| crystal | space group | functional | refractive index at 589 nm (perpendicular to the ab plane) | refractive index at 589 nm (at 18° from b) | refractive index at 589 nm (at 18° from a) |
|---|---|---|---|---|---|
| Li₃Ni₂SbO₆ | C2/m | r2SCAN+U shifted to the HSE06 gap | 1.87 | 1.95 | 1.95 |